When Ge-site W in thortveitite-type Ge2O7Sc2 in C2/m (substituted fraction x = 1/6) is calculated with DFT-PBEsol, the total magnetic moment per cell is 2 μ_B.